{"formula": "amorphous InGaZnO4", "case": "H atom (of a hydroxyl; nearest O at 0.999 and 1.59 Å; its O has In at 2.05 Å (which has 5 O), In at 2.15 Å (6 O)) at an O vacancy holding two H (charge +2; as one H on metal and a hydroxyl; the missing O was bonded to 3 In and 1 Zn; nearest metals Zn at 1.7 Å, In at 2.2 Å, In at 2.3 Å, In at 2.5 Å and Zn at 3.0 Å)", "xc": "DFT (r2SCAN)", "remark": "such values missed their lab check, which had only other elements; a learned potential made the glass", "²H QCC (C_Q) [MHz]": 0.190, "asymmetry parameter η of the electric field gradient tensor": 0.13}